Calculated properties

At the transition-state theory with Eckart tunneling on PW6B95-D3(BJ)//ωB97X-D3(BJ) level, the gas-phase reaction Si(NH2)3(OCH3) + NH3 → Si(NH2)4 + CH3OH (remark: the same calculation in ωB97M-V missed its lab check on rates) shows a log10 of the high-pressure-limit rate constant (cm³ molecule⁻¹ s⁻¹) at 100 °C of -30.7, a log10 of the high-pressure-limit rate constant (cm³ molecule⁻¹ s⁻¹) at 200 °C of -27.3, a log10 of the high-pressure-limit rate constant (cm³ molecule⁻¹ s⁻¹) at 300 °C of -25.0 and a log10 of the high-pressure-limit rate constant (cm³ molecule⁻¹ s⁻¹) at 400 °C of -23.3.

At the transition-state theory with Eckart tunneling on ωB97M-V//ωB97X-D3(BJ) level, the protonolysis reaction MoF5 + (CH3)2NNH2 → Mo(CH3N(CH3)NH)F4 + HF in the gas phase (remark: this method missed its lab check on rates; overstated, as the saddle lies below the reactants) shows a log10 of the high-pressure-limit rate constant (cm³ molecule⁻¹ s⁻¹) at 100 °C of -9.5, a log10 of the high-pressure-limit rate constant (cm³ molecule⁻¹ s⁻¹) at 200 °C of -9.7, a log10 of the high-pressure-limit rate constant (cm³ molecule⁻¹ s⁻¹) at 300 °C of -10.6 and a log10 of the high-pressure-limit rate constant (cm³ molecule⁻¹ s⁻¹) at 400 °C of -11.3.

At the transition-state theory with Eckart tunneling on ωB97M-V//ωB97X-D3(BJ) level, the gas-phase reaction Ti(NH2)3F + NH3 → Ti(NH2)4 + HF (remark: this method missed its lab check on rates) shows a log10 of the high-pressure-limit rate constant (cm³ molecule⁻¹ s⁻¹) at 100 °C of -25.7, a log10 of the high-pressure-limit rate constant (cm³ molecule⁻¹ s⁻¹) at 200 °C of -22.4, a log10 of the high-pressure-limit rate constant (cm³ molecule⁻¹ s⁻¹) at 300 °C of -20.7 and a log10 of the high-pressure-limit rate constant (cm³ molecule⁻¹ s⁻¹) at 400 °C of -19.5.

At the transition-state theory with Eckart tunneling on PW6B95-D3(BJ)//ωB97X-D3(BJ) level, the gas-phase reaction Nb(CH3)3Cl2 + CH3OH → Nb(CH3O)(CH3)2Cl2 + CH4 (remark: the same calculation in ωB97M-V missed its lab check on rates) shows a log10 of the high-pressure-limit rate constant (cm³ molecule⁻¹ s⁻¹) at 100 °C of -19.8, a log10 of the high-pressure-limit rate constant (cm³ molecule⁻¹ s⁻¹) at 200 °C of -18.9, a log10 of the high-pressure-limit rate constant (cm³ molecule⁻¹ s⁻¹) at 300 °C of -18.1 and a log10 of the high-pressure-limit rate constant (cm³ molecule⁻¹ s⁻¹) at 400 °C of -17.6.

According to transition-state theory with Eckart tunneling on CCSD(T)//ωB97X-D3(BJ), the addition reaction MoOCl4 + HF → Mo(OH)Cl4F in the gas phase (remark: not checked against measurements; may be far slower at low pressure; its basis overbinds saddles with such heavy atoms, so the barrier is probably too low) has a log10 of the high-pressure-limit rate constant (cm³ molecule⁻¹ s⁻¹) at 100 °C of -30.4, a log10 of the high-pressure-limit rate constant (cm³ molecule⁻¹ s⁻¹) at 200 °C of -26.8, a log10 of the high-pressure-limit rate constant (cm³ molecule⁻¹ s⁻¹) at 300 °C of -24.4 and a log10 of the high-pressure-limit rate constant (cm³ molecule⁻¹ s⁻¹) at 400 °C of -22.7.

According to transition-state theory with Eckart tunneling on CCSD(T)//ωB97X-D3(BJ), the vapor-phase oxidative addition (OA) step Ir(CH2CHCH2)(CO)2 + H2O → IrH(CH2CHCH2)(OH)(CO)2 (remark: the same calculation in ωB97M-V missed its lab check on rates; may be far slower at low pressure; its basis overbinds saddles with such heavy atoms, so the barrier is probably too low) has a log10 of the high-pressure-limit rate constant (cm³ molecule⁻¹ s⁻¹) at 100 °C of -33.5, a log10 of the high-pressure-limit rate constant (cm³ molecule⁻¹ s⁻¹) at 200 °C of -29.4, a log10 of the high-pressure-limit rate constant (cm³ molecule⁻¹ s⁻¹) at 300 °C of -26.6 and a log10 of the high-pressure-limit rate constant (cm³ molecule⁻¹ s⁻¹) at 400 °C of -24.6.

According to transition-state theory with Eckart tunneling on CCSD(T)//ωB97X-D3(BJ), the ligand-exchange pathway from BHCl2 + SiH4 to BH2Cl + SiH3Cl in the gas phase (remark: not checked against measurements) has a log10 of the high-pressure-limit rate constant (cm³ molecule⁻¹ s⁻¹) at 100 °C of -26.5, a log10 of the high-pressure-limit rate constant (cm³ molecule⁻¹ s⁻¹) at 200 °C of -23.7, a log10 of the high-pressure-limit rate constant (cm³ molecule⁻¹ s⁻¹) at 300 °C of -21.8 and a log10 of the high-pressure-limit rate constant (cm³ molecule⁻¹ s⁻¹) at 400 °C of -20.4.

According to transition-state theory with Eckart tunneling on PW6B95-D3(BJ)//ωB97X-D3(BJ), the gas-phase protolysis of the tantalum complex Ta(N(CH3)2)5 by H2O2 to give Ta(N(CH3)2)4(OOH) + HN(CH3)2 (remark: the same calculation in ωB97M-V missed its lab check on rates; part of the path wasn't followed, so the barrier may be higher; overstated, as the saddle lies below the reactants) has a log10 of the high-pressure-limit rate constant (cm³ molecule⁻¹ s⁻¹) at 100 °C of -12.1, a log10 of the high-pressure-limit rate constant (cm³ molecule⁻¹ s⁻¹) at 200 °C of -12.8, a log10 of the high-pressure-limit rate constant (cm³ molecule⁻¹ s⁻¹) at 300 °C of -13.2 and a log10 of the high-pressure-limit rate constant (cm³ molecule⁻¹ s⁻¹) at 400 °C of -13.4.